First-principles data

Formula	Space group	Case	experimental value	Theory	Remark	Static permittivity
monoclinic PdSeO₄	#15	+3.6% uniaxial deformation along [100]	-	PBEsol	-	6
rhombohedral LaAlO3	R-3c	-	static permittivity 23 (perovskite, ceramic, at microwave frequency)	r²SCAN+D3(BJ)-ATM	-	26
rhombohedral Cs₄ZnP₂	#166	(0001) in-plane biaxial strain of +1.6%	-	PBEsol	doubtful	10
A-La₂O₃	-	+3% uniaxial deformation along [112̄0]	unstrained La2O3 (P-3m1): static permittivity 30 (approximate)	r2SCAN	-	27
tetragonal SrCaZn₂Cl₈	#82	strained +5.4% in shear between [001] and [110]	-	PBEsol	-	10
GaN	-	(112̄0) in-plane biaxial strain of +3%	unstrained GaN (P63mc): static permittivity 8.9 (300 K)	PBEsol	-	11
rhombohedral BiRhF₆	#148	-	-	r2SCAN	-	9
cubic Ba₂AuP	#225	(111) in-plane biaxial strain of -0.75%	-	PBEsol	doubtful	38
Mg2Zn2S3Te	Amm2	-	-	r2SCAN	-	8
NaMgAsO4	I-4	at 5 GPa	-	r2SCAN	-	5
rhombohedral CsClF₆	#148	(0001) in-plane biaxial strain of -0.8%	-	PBEsol	-	9
Ba2MgAl2O6	R-3m	-	-	PBEsol	-	18